AsS$_2$Sb$_2$ (C2/m, #12), substitutional Pb on the As site, substituted fraction x = 1/6; r2SCAN+D3(BJ); theoretical widest DOS gap near the Fermi level E$_F$: 0.238 eV; theoretical E$_{LUMO}$ − E$_{HOMO}$: 0.000 eV
C$_4$MoNb$_2$W (P3m1, #156); r2SCAN+SOC; density of states N(E) averaged over approximately E$_F$ ± 0.2 eV: 0.430 states/eV per atom
Ga$_3$In$_2$NiY$_3$ (10-10) (P-62m, #189), 18.4 Å thick film; BEEF-vdW; density of states N(E) averaged over approximately E$_F$ ± 0.2 eV: 0.514 states/eV per atom
IrNb$_6$Ni (Pm-3, #200); DFT-PBEsol; density of states N(E) averaged over approximately E$_F$ ± 0.4 eV: 0.878 states/eV per atom
AlBTa (Cmcm, #63); r2SCAN+SOC; density of states N(E) averaged over approximately E$_F$ ± 0.2 eV: 0.314 states/eV per atom
In$_4$SSe$_2$Te$_3$ (Cm, #8), substitutional Bi on the Te site (site 1 of 3), substituted fraction x = 1/9; rVV10; a: 7.278 Å; lattice constant b: 4.082 Å; c lattice constant: 20.01 Å; average of the 6 shortest interatomic distances from the doping site: 3.215 Å; ΔV$_{atom}$/V$_{atom}$: -1.539 %
FeGaH$_6$K (C2, #5); DFT-r2SCAN (remark: doubtful); c lattice constant: 5.880 Å; average nearest-neighbor distance around Ga (CN = 6): 1.836 Å
CoO$_4$SnZn (Imma, #74), neutral Sn-on-Co antisite, relative to the pure elements, supercell of 28 atoms; DFT (LDA) (remark: doubtful: it includes the strain energy of another functional's geometry); formation energy: -0.1 eV
cubic strontium titanium trioxide; DFT-r2SCAN; v$_L$ (polycrystal): 8.328 km s⁻¹; aggregate shear-wave velocity V$_S$: 4.888 km s⁻¹; Θ$_D$ (elastic): 704.9 K; vs experimental value: longitudinal speed of sound 8.03 km/s (perovskite, isotropic aggregate value), transverse speed of sound 4.77 km/s (perovskite, isotropic aggregate value), Debye temperature 490 K
CuC$_4$N$_2$H$_4$Cl$_2$, substitutional Cd on the Cu site in a sheet, substituted fraction x = 1/4; DFT-r2SCAN; CBM depth below vacuum: 4.9 eV
Al$_3$As$_3$In$_2$Sb$_2$ (I-4m2, #119); DFT-HSE06; volume: 28 Å3/atom
AgCNO (P2$_1$/m, #11), substitutional Se on the N site, substituted fraction x = 1/12; optB88-vdW; total spin moment per cell: 1 μ_B; highest spin moment of any atom: 0.260 μ_B
AlCuTi (P-6m2, #187); vdW-DF-C09 (remark: doubtful: it includes the strain energy of another functional's geometry); formation enthalpy: -0.3 eV/atom
Mg$_2$Pt$_3$Zr (P4/mmm, #123), neutral Pt vacancy (next to 4 Mg, 4 Pt and 4 Zr), relative to the pure elements, supercell of 24 atoms; revTPSS (remark: doubtful: it includes the strain energy of another functional's geometry); formation energy: 2.6 eV
clinopyroxene Ge$_2$InNaO$_6$, neutral Ge vacancy, relative to the pure elements, supercell of 40 atoms; PBEsol+D3(BJ) (remark: doubtful: it includes the strain energy of another functional's geometry); formation energy: 8.4 eV
Hf5Ge4 (P63/mcm); TPSS; density of states N(E) averaged over approximately E$_F$ ± 0.4 eV: 0.451 states/eV per atom
HfNiPt$_2$ (P4/mmm, #123), substitutional Fe on the Hf site, substituted fraction x = 1/8; PET-OMat-S (machine-learned potential); substitutional energy: 3.0 eV
FGeSr, (11-20)-cut slab, about 8 Å thick, orientation given in the ordered crystal's axes, with silicon in place of the outermost germanium; rMS-RPBEl; IP: 3.1 eV
BaIn$_2$IrPd (P4/nmm, #129), neutral In vacancy (4-fold site), relative to the pure elements, supercell of 30 atoms; DFT-HSE06 (remark: doubtful: it includes the strain energy of another functional's geometry); formation energy: 2.5 eV
C$_2$Ge$_3$ (I-4m2, #119), substitutional In on the Ge site (site 1 of 4), doped with 16.7% indium; DFT-HSE06; density of states N(E) averaged over approximately E$_F$ ± 0.4 eV: 0.135 states/eV per atom
CeCu2In (Fm-3m), (110) surface, 7.0 Å film; DFT-PBEsol; mean NN distance: 2.766 Å; film thickness measured between the outermost atomic centers: 4.852 Å; smallest interatomic separation: 2.731 Å
HfPtTe$_6$Zr (P3m1, #156), neutral Te vacancy (site 2 of 6), relative to the pure elements, supercell of 36 atoms; PET-OMat-S (machine-learned potential) (remark: doubtful: it includes the strain energy of another functional's geometry); formation energy: 2.8 eV
MgSSe$_2$TeZn$_3$ (Cm, #8); r2SCAN-L; volume: 24 Å3/atom
CdHgS$_2$ (1 0 0) (P-4m2, #115), 18.6 Å thick film; HISS; theoretical smallest valence-to-conduction band gap at the same k-point: 1.892 eV